{"formula": "Sr2GaSi", "sg": "Amm2", "xc": "DFT (r2SCAN)", "L*": 71, "CIELAB a*": 6, "b* value": -1, "C* value in CIELAB color space": 6}
{"formula": "Y5Co2Pd", "sg": "I4/mcm", "xc": "DFT (r2SCAN)", "electronic density of states at the Fermi level N(EF) [per eV per atom]": 0.79}
{"formula": "Ba6PS3Cl2", "sg": "C2/m", "xc": "r²SCAN+rVV10", "volume per atom [Å³ per atom]": 33}
{"formula": "Sr2YAu4Ga3", "sg": "P-4m2", "xc": "DFT (r2SCAN)", "compression modulus [GPa]": 71}